Calculated properties

Mg2ZnO3 in Immm, -0.8% biaxial strain in the (010) plane
functional: PBE0@PBE
calculated band gap: 5.6 eV